1. TaI5 [Pnma]: r²SCAN+rVV10//rev-vdW-DF2 (remark: not checked against measurements) harmonic formation enthalpy at 298 K relative to solid Ta and gaseous I2 at 1 bar -0.845 eV atom⁻¹
2. gas-phase reaction VCl3(OH) → VCl3 + OH: a collision-limit estimate on PBE0-D3(BJ) (remark: not checked against measurements) log10 of the upper-bound first-order rate constant (s⁻¹) in the high-pressure limit at 200 °C -19.9, log10 of the upper-bound first-order rate constant (s⁻¹) in the high-pressure limit at 300 °C -13.4, log10 of the upper-bound first-order rate constant (s⁻¹) in the high-pressure limit at 400 °C -8.9
3. *BHBr → *BH + *Br over W(110): RPBE//rev-vdW-DF2 E_a from the adsorbed reactant 0.32 eV
4. Cl⁻ + Zr(NH2)3⁺ ion-pair channel of gas-phase ZrCl(NH2)3 under electron impact: B2GP-PLYP-D3(BJ)//ωB97X-D3(BJ) (remark: not checked against measurements) thermochemical reaction threshold ΔE(0 K) 7.50 eV
5. h-BN, complex of H at an interstitial site and H at an interstitial site, at the measured lattice, charge +1, spin 1/2, about Cs symmetry, nucleus: B with 3 N at 1.44 to 1.45 Å, 3.03 Å from the atom with the most spin, mean of 2 alike: DD-PBE0 on HSE06 geometries (remark: this charge is never the stable one) ¹¹B Fermi contact term A_iso -5.44 MHz, dipolar hyperfine coupling T of ¹¹B (A∥ = a_iso + 2T) 0.97 MHz, nuclear quadrupole coupling constant of ¹¹B 3.68 MHz, integrated spin magnetization in the atom's Voronoi volume 0.002 electrons
6. ordered Hf0.5Zr0.5O2 [Pc], La at the Hf position, polar orthorhombic phase, Hf and Zr in alternate (001) planes, charge +2, spin 3/2, about C1 symmetry, nucleus: Zr with 7 O at 2.03 to 2.28 Å, 7.65 Å from the atom with the most spin: DD-PBE0 on HSE06 geometries (remark: a lower, rearranged state exists; the defect's images may have set the spin's place; the isotropic part is numerically unsure by about 3 MHz; the isotropic part lacks core polarization) ⁹¹Zr Fermi contact term A_iso -4.69 MHz
7. Al [Fm-3m], Au on Al's site at the 1/2⟨110⟩ edge dislocation, Burgers vector 1/2⟨110⟩, line along ⟨112⟩, glide plane (111), one defect per 9.8 Å of line: PBEsol distance between Au and its closest neighboring atom in the bulk 2.84 angstrom, Löwdin charge of Au in the bulk 0.76 e
8. OH-terminated a-WO3 (4.1 OH/nm²) as a model for tungsten native oxide, reaction O-H* + Si(nPr)(OMe)3 → O-Si(nPr)(OMe)2* + MeOH (Si(nPr)(OMe)3 = trimethoxy(propyl)silane), in-plane cell area 1.46 nm²: rev-vdW-DF2//r²SCAN+rVV10 (remark: not checked against measurements; one patch of a glass that a learned potential made) energy of the adsorbed products relative to the separated reactants -1.56 eV, ΔE_r for non-interacting reactants going to non-interacting products -0.71 eV, energy of the separated products relative to the separated reactants, with surface annealing -0.86 eV, desorption energy of the gaseous by-product 0.85 eV
9. the gas-phase dissociative ionization e⁻ + Co(SiCl3) → Co⁺ + SiCl3 + 2 e⁻: CCSD(T)//ωB97X-D3(BJ) (remark: not checked against measurements) thermochemical reaction threshold ΔE(0 K) 10.21 eV
10. single Li interstitial in amorphous sp² BN, E_F − E_VBM = E_g/2: r²SCAN (remark: not checked against measurements; the glass is a bond-switching model) charge state with the lowest formation energy 1 e
11. ZrSiO4 [I41/amd], interstitial H next to interstitial H, in its lowest form at each charge: HSE06 (remark: the pair may not be bound; not checked against measurements) lowest principal value of the elastic dipole tensor for q = +2, E_F = E_VBM (positive = expansive) 3.8 eV, intermediate principal value of the force dipole tensor (elastic dipole, positive for dilation of the crystal) in the +2 charge state, E_F at the valence band top 6.2 eV, maximum eigenvalue of the elastic dipole tensor P_ij for q = +2 and E_F = E_VBM (positive = expansive) 7.4 eV
12. isolated Ga⁰–Hg⁰ atom pair, lowest-energy state found, classical scattering from the repulsive branch, as a function of c.m. collision energy: scalar-relativistic r²SCAN (remark: not checked against measurements) momentum-transfer cross section at 100 eV 4.81 Å², momentum-transfer cross section at 300 eV 3.12 Å², momentum-transfer cross section at 1000 eV 1.75 Å², momentum-transfer cross section at 3000 eV 0.972 Å²
13. gas-phase dissociative ionization e⁻ + RhMeCl2 → RhCl2 + CH3⁺ + 2 e⁻: CCSD(T)//ωB97X-D3(BJ) (remark: not checked against measurements; a ground state's spin is unsure) thermochemical reaction threshold ΔE(0 K) 11.86 eV
14. 4H-SiC, complex of H at an interstitial site and Mg at the Si position, 4H polytype, charge +1, spin 1, on the quasi-cubic site of Si, about Cs symmetry, nucleus: Si with 4 C at 1.85 to 1.90 Å, 3.74 Å from the atom with the most spin: DD-PBE0 on HSE06 geometries integrated spin magnetization in the atom's Voronoi volume 0.000 electrons
15. (Mg, Ta) co-doped TiO2 in the α-PbO2 structure (4 Mg and 8 Ta on Ti sites per 12 f.u.), most stable configuration found, cell and ions fully relaxed, P-1 symmetry: r²SCAN+rVV10 (remark: not checked against measurements; the α-PbO2-type cell's phonons weren't tested) min. lattice const. 4.689 angstrom, intermediate unit-cell dimension 5.059 angstrom, maximum cell edge length, max(a, b, c) 5.660 angstrom, V per formula unit 33.56 Å³, largest displacement magnitude u_max from ideal positions 0.15 angstrom
16. Si, Fe at an interstitial site, neutral defect with 2 unpaired electrons, concentration 1 × 10²⁰ cm⁻³: PBEsol (partly with r²SCAN force constants) + T-matrix and Boltzmann transport (remark: the same calculation in r2SCAN missed its lab check; leaves out scattering by the defect's spin or reorientation; from a small supercell, whose images affect the defect strongly) average phonon-defect scattering rate at 1 THz due to force-constant changes only 0.0054 ns⁻¹, average phonon-defect scattering rate at 1.5 THz due to force-constant changes only 0.031 ns⁻¹, average phonon-defect scattering rate at 2 THz due to force-constant changes only 0.13 ns⁻¹, average phonon-defect scattering rate at 3 THz due to force-constant changes only 8.8 ns⁻¹, average phonon-defect scattering rate at 4 THz due to force-constant changes only 44 ns⁻¹, average phonon-defect scattering rate at 6 THz due to force-constant changes only 58 ns⁻¹
17. reaction Rh(Cp)* + O* → Rh* + cyclo[CH(O)CHCHCHCH]* on Rh(211): RPBE//rev-vdW-DF2 (remark: the saddle is only one stage's, and another may be higher; a much lower path may exist; DFT didn't follow the whole path) E_TS − E_IS, with the reactants adsorbed separately as the initial state 2.42 eV
18. alpha-Ga2O3 [R-3c], Zn at the Ga position, -1 charge state, excluding phonon scattering by free carriers, isotropic average: PBEsol (partly with r²SCAN force constants) + T-matrix and Boltzmann transport (remark: the same calculation in r2SCAN missed its lab check on dopants that give free carriers; the defect's scattering is probably a little low) phononic thermal conductivity at 300 K with 1 × 10¹⁷ defects per cubic centimeter 15.3 W/m-K, lattice thermal conductivity at 300 K for a defect concentration of 1 × 10¹⁸ cm⁻³ 15.2 W/m-K, lattice thermal conductivity κ_l (300 K, 1e19 defects/cm³) 15.2 W/m-K, phononic thermal conductivity at 300 K with 1 × 10²⁰ defects per cubic centimeter 14.9 W/m-K, lattice thermal conductivity at 300 K for a defect concentration of 1 × 10²¹ cm⁻³ 12.6 W/m-K
19. the gas-phase dissociative electron attachment e⁻ + SiCl(NH2)3 → Si(NH2)3 + Cl⁻: ωB97M-V//ωB97X-D3(BJ) (remark: not checked against measurements) thermochemical reaction threshold ΔE(0 K) 1.62 eV
20. ZrO2, tetragonal, S.G. P42/nmc, cation sites 6.25% Ca and 6.25% W, cell and ions relaxed to zero stress, single Zr28Ca2W2O64 SQS cell: r²SCAN+rVV10 (remark: this method missed its lab check) mean static relative permittivity at constant strain 44.7, smallest principal component of the clamped static dielectric tensor 22.1, middle principal static relative permittivity at fixed strain 45.5, largest principal low-frequency dielectric constant, clamped (fixed strain) 66.7
21. interstitial O at the coincidence interface of Al3Sc(111) with O-terminated α-quartz SiO2(0001), one solute atom per 0.87 nm², matched at 3:4 surface cells, rotated by 30°, SiO2 strained by 1.7% and 1.7%: r²SCAN (remark: not checked against measurements; an idealized interface, with no sites tried inside the SiO2; the partner has distorted; a lower structure may exist) segregation energy at the most stable site, relative to an interstitial site in bulk Al3Sc (negative = favourable) -2.17 eV
22. aqueous Zr(OH)2F-OZr(OH)3 + HF2⁻ reaction (Zr–O cleavage, ZrO2 cluster model), 3 extra explicit H2O, [etchant] = 1 M, incoming ligand coordinates to the metal first: LC-ωPBE-D3(BJ)/SMD//B3LYP-D4 (remark: this method missed its lab check; includes the metal's uptake of water; the metal may hold too few waters; forms with a further bridge, which can be much lower, were left out) ΔG(separated reactants → reactant complex) at 25 °C -59.8 kJ/mol, relative Gibbs energy of TS1 (Zr-F formation, 25 °C, separated reactants taken as zero) -44.9 kJ/mol, G(first intermediate) − G(separated reactants) at 25 °C (intermediate with the bond intact and a new non-water group on the metal) -119.2 kJ/mol, free energy of the second transition state (formation of the Zr–F bond) relative to the isolated reactants at 25 °C -80.5 kJ/mol, ΔG(separated reactants → Int2) at 25 °C, with the bond still intact and a new ligand other than water on the metal -156.1 kJ/mol, Gibbs free energy change from the isolated reactants to transition state 3 (zirconium–oxygen bond scission) at 25 °C -96.4 kJ/mol
23. CH3CCHCCH2 on the Al/Rh-terminated (110) surface of RhAl: rev-vdW-DF2 (remark: this method missed its lab check) ΔE_f [CH4(g)/H2(g) reference] 4.95 eV
24. isolated Tc⁰–Rh⁰ atom pair, energetically most favorable electronic state identified: scalar-relativistic r²SCAN HOMO level at 1.3 Å separation -3.74 eV, HOMO level at 1.4 Å separation -3.32 eV, HOMO level at 1.5 Å separation -3.39 eV, HOMO level at 1.6 Å separation -3.49 eV, HOMO level at 1.8 Å separation -3.91 eV, HOMO level at 2 Å separation -4.43 eV
25. thiophene adsorbed on α-quartz SiO2(0001) with 9.7 geminal silanols per nm², intact molecule, surface coverage 0.70 nm^-2: r²SCAN+rVV10 Bader net charge on the adsorbed molecule or its fragments 0.02 e, vacuum level shift upon adsorption -0.14 eV
26. the reaction TiH(NH)F* → Ti(NH)F* + H* on N/Ti-terminated TiN(100): RPBE//rev-vdW-DF2 E_a from the adsorbed reactant 1.51 eV
27. the aqueous cleavage of the Ge-H bond of Ge(SiH3)2F-H (a cluster model of SiGe) by HF2⁻, 3 further explicit waters, etchant at 1 mol/L, direct path with no adduct: ωB97M-V/SMD//B3LYP-D4 (remark: this method missed its lab check; ωB97M-V's barriers for Ge and SiGe are far above those from measured etch rates) ΔE‡_elec(gas) contribution to ΔG‡ (25 °C) 12.3 kJ/mol, implicit-solvent correction to the activation free energy at 25 °C 53.7 kJ/mol, ΔZPE‡ at 25 °C -1.0 kJ/mol, thermal enthalpy correction to ΔG‡ (excluding ZPE) at 25 °C 3.5 kJ/mol, −TΔS contribution to ΔG‡ at 25 °C 46.7 kJ/mol
28. a-Al2O3 with a surface OH coverage of 7.2 per nm², reaction O-H* + Ta(NMe2)5 → O-Ta(NMe2)4* + HNMe2 (Ta(NMe2)5 = pentakis(dimethylamido)tantalum), in-plane cell area 1.11 nm²: r²SCAN+rVV10 (remark: not checked against measurements; one patch of a glass that a learned potential made; other bonds change too; the slab has a lower form) energy of the adsorbed products relative to the separated reactants -2.29 eV, ΔE_r for non-interacting reactants going to non-interacting products -1.40 eV, desorption energy of the gaseous by-product 0.89 eV
29. aqueous cleavage of the Si-H bond of Si(SiH3)(CH3)(OH)-H (a cluster model of silicon with carbon) by OH⁻, 3 extra explicit H2O, [etchant] = 1 M, associative alternative to the lowest pathway found: ωB97M-V/SMD//B3LYP-D4 (remark: this method missed its lab check) Gibbs free energy barrier at 25 °C (largest rise from the reactants or any preceding minimum) 54.5 kJ/mol
30. F on O's site in amorphous In-Ga oxide (In:Ga = 1:2), at an O site originally bonded to Ga at 1.93 Å, Ga at 1.95 Å, Ga at 1.97 Å, In at 2.15 Å, Fermi level at the conduction band minimum, against ½F2 and ½O2: DD-PBE0 (remark: a learned potential made the glass; not checked against measurements; one site in one model; may include the glass's own relaxation) defect formation energy, q = +1 -0.34 eV
31. GaN(0001) surface with hydrogen adatoms, reaction SiH2(g) + H* → SiH3* (insertion in a surface bond) at a surface Ga atom, θ_H = 0.75 ML, cell area 1.05 nm²: transition-state theory on RPBE//r²SCAN+rVV10 (remark: not checked against measurements) log₁₀ of the first-order rate constant for reaction from the adsorbed state, in s⁻¹, at 700 °C 10.3, log₁₀ of the first-order rate constant for reaction from the adsorbed state, in s⁻¹, at 900 °C 10.7, log₁₀ of the first-order rate constant for reaction from the adsorbed state, in s⁻¹, at 1100 °C 11.0
32. single Rh adatom on bare wurtzite ZnO(10-10): r²SCAN+rVV10 (remark: this method missed its lab check on barriers) adatom migration barrier for hopping in the most favourable direction 0.309 eV, adatom migration barrier for hopping in the second most favorable direction 0.896 eV